{"compound": "triclinic O14Pu3Rb2Te2", "space_group": "P-1, triclinic", "method": "DFT-r2SCAN", "energy above the convex hull [meV/atom]": 21, "cohesive energy E_c [eV atom⁻¹]": 4.88, "mass density [g cm⁻³]": 6.10, "heat of formation with spin-orbit effects included [eV atom⁻¹]": -2.281}
{"compound": "cubic CuNiRuSi", "space_group": "F-43m, cubic", "method": "DFT-r2SCAN", "number of electrons in occupied 3d states per Ni atom": 8.9, "barycentre of the filled part of the Ni 3d band referenced to the Fermi energy [eV]": -2.08, "number of electrons in occupied 4d states per Ru atom": 7.7, "barycentre of the filled part of the Ru 4d band referenced to the Fermi energy [eV]": -2.83, "number of electrons in occupied 3d states per Cu atom": 9.7, "barycentre of the filled part of the Cu 3d band referenced to the Fermi energy [eV]": -3.08}
{"compound": "Hf6C3O2N", "space_group": "C2/m", "method": "DFT-r2SCAN", "hyperbolic bandwidth [eV]": 0.00, "avg. Im ε_inter for λ from 800 to 2500 nm": 37}
{"compound": "tetragonal Cu5Ga2Sc", "space_group": "P4/mmm, tetragonal", "method": "DFT-r2SCAN", "interband ε_2 at 3 eV": 13, "interband ε_2 at 5 eV": 6.2}